According to r2SCAN-D4//ωB97X-D3(BJ), the gas-phase dissociative ionization e⁻ + GeH2Et → GeHEt⁺ + H + 2 e⁻ (remark: not checked against measurements) has a thermochemical threshold energy at 0 K of 10.57 eV.

According to r2SCAN+rVV10, a lone Y atom on free-standing graphene with a divacancy edge-decorated by one H per rim atom (4 rim atoms) (at the transition state for passing through) has a distance from the sheet's mid-plane of 0.00 Å, a Bader charge of Y of 1.70 e, a shortest Y-C distance of 2.27 Å, a shortest Y-H distance of 2.28 Å and a deformation energy of the sheet of 3.30 eV.